Simulation summary

According to ωB97M-V/SMD//B3LYP-D4, the first intermediate species in the mechanism by which HF₂⁻ splits the Hf–O linkage of Hf(OH)₃–OHf(OH)₃ (a molecular cluster model of HfO₂) in water (3 further explicit waters, etchant at 1 mol/L, a path on which the metal first binds the new group; at this point: with the bond whole and a new group other than water on the metal) has a Hf–O(leaving group) Wiberg bond index of 0.44.